Calculated properties

r2SCAN+rVV10 shifted to the HSE06 gap run on KAgBr₄ [C2/c] finished: n(0) = 2.73, clamped-ion dielectric permittivity ε(∞) = 7.43, refractive index at a wavelength of 589 nm = 2.38, birefringence in the long-wavelength limit = 0.399, birefringence Δn at 589 nm = 1.762, photon energy at which the direct absorption coefficient reaches 1 μm⁻¹ = 1.41 eV